Computed values

IrSi (Pnma), I trapped at a vacancy of Si, 6 Ir and 4 Si around the iodine atom by r2SCAN => minimum I-Ir distance 2.60 Å, minimum I-Si distance 2.95 Å, I–vacancy distance (vacancy on the nearest ideal Si site) 0.15 Å